DFT results

crystal, symmetry, method, distance to the next valence band [eV]
InScCa2O5, "Cmc2_1, #36", DFT (r2SCAN), 0.14